Simulation summary

InGaZnO4 (amorphous, low density, 5.24 g/cm³), O atom (bonded to 3 In and 1 Zn at 2.10 to 2.19 Å), undefected host, quenched structure no. 2; r2SCAN meta-GGA (remark: such values missed their lab check; a learned potential made the glass); quadrupole coupling C_Q of ¹⁷O 2.23 MHz; field-gradient asymmetry η 0.73